Simulation summary

1. rhombohedral Bi [R-3m], Sb substituting for Bi, 1 in 32: PBEsol energy of substitution 0.03 eV
2. RhTi5 [No. 123], Mn-for-Ti substitution (next to 1 Rh and 12 Ti), 1 in every 20 substituted: r2SCAN energy of substitution 0.02 eV
3. TiHfGe4 [No. 12], Ta-for-Ti substitution, 1 in every 6 substituted: rev-vdW-DF2 (remark: doubtful: it includes the strain energy of another functional's geometry) energy of substitution 0.41 eV
4. InNi3 [No. 194], Co-for-Ni substitution, 1 in every 18 substituted: PBEsol energy of substitution 0.43 eV
5. MgCd7Te8 [R3m], Se substituting for Te (site 2 of 8), 1 in 24: r2SCAN energy of substitution -0.31 eV
6. Li2O [No. 62], Cd-for-Li substitution (3-fold site), 1 in every 32 substituted: HSE06 energy of substitution 5.16 eV
7. AlFe2Ge [No. 225], Sb-for-Ge substitution, 1 in every 8 substituted: PBEsol energy of substitution 0.97 eV
8. CsTlBr2 [R-3m], Cl substituting for Br, 1 in 14: r2SCAN energy of substitution -0.23 eV
9. Bi3Pd4SrBa2 [No. 21], Cd-for-Bi substitution (5-fold site), 1 in every 9 substituted: rev-vdW-DF2 (remark: doubtful: it includes the strain energy of another functional's geometry) energy of substitution 0.48 eV
10. cinnabar-type HgTe, Al-for-Hg substitution, 1 in every 12 substituted: HSE06 (remark: doubtful: it includes the strain energy of another functional's geometry) energy of substitution 0.09 eV
11. Al2CaBa2P4 [No. 2], Lu-for-Ca substitution, 1 in every 4 substituted: WC (remark: doubtful: it includes the strain energy of another functional's geometry) energy of substitution -0.22 eV
12. AlIn2N2P [No. 6], As-for-P substitution (next to 4 In), 1 in every 4 substituted: HSE06 energy of substitution 0.53 eV